## PrRe4Si2 (Cmmm)
DFT-r2SCAN results
remark: 4f moments left out
net magnetization: 0.00 Bohr magnetons per atom